## Li$_2$HgSiSeTe$_3$ [P1]
PET-OMAD-S (machine-learned potential) results
remark: without LO-TO splitting
highest phonon wavenumber at q = 0 (without LO–TO splitting): 428 1/cm

## Mg$_3$MoN$_4$ [Pmn2$_1$], biaxially strained by +1.5% in the (010) plane
r2SCAN meta-GGA results
average volume per atom: 13 A^3/atom

## K$_2$Cu [P6/mmm]
SCAN+rVV10 results
density of states N(E) averaged over approximately E$_F$ ± 0.2 eV: 0.391 states/eV per atom
average v$_F$: 6.407 10⁵ m/s

## Y$_3$O$_2$ [R-3m], in the Y$_3$N$_2$ lattice
DFT (PBEsol) results
remark: doubtful: the average over energy may be far from the value at the Fermi level itself, and can even change the other way
density of states N(E) averaged over approximately E$_F$ ± 0.2 eV: 0.830 states/eV per atom

## InAl$_3$P$_2$SbAs [Cm]
HSE06 hybrid DFT results
computed energy gap: 1.6 eV

## CoNi$_2$Hg [P4/mmm]
PET-OMat-S (machine-learned potential) results
remark: without LO-TO splitting
highest phonon wavenumber at q = 0 (without LO–TO splitting): 243 1/cm

## CsK2I3 [P-3m1]
AM05 results
E$_f$: -1.6 eV atom⁻¹

## PdNi$_5$Te$_6$Se$_2$ [R3m], biaxially strained by +2% in the (0001) plane
r2SCAN meta-GGA results
out-of-plane strain normal to (0001): -1.921 %